Zr5Sn3P (P63/mcm), r2SCAN structure by r²SCAN => product ρλ of resistivity and mean free path (constant mean free path, along a) 31.9 ×10⁻¹⁶ Ω m², product ρλ of resistivity and mean free path (constant mean free path, along c) 17.2 ×10⁻¹⁶ Ω m², product ρλ of resistivity and mean free path (constant mean free path, from the conductivity's mean over directions) 24.8 ×10⁻¹⁶ Ω m²
Co4SnSb12 (Im-3), r2SCAN structure by r²SCAN => product ρλ of resistivity and mean free path (constant mean free path) 27.2 ×10⁻¹⁶ Ω m²